Calculated properties

With DFT-r2SCAN, we obtain for Ga2 O5 Zn2 [R3m] a volume per atom of 10.9 Å^3/atom.

With r²SCAN+rVV10, we obtain for La3Bi2Ni2O4 [I4/mmm] a volume per atom of 19.1 Å^3/atom.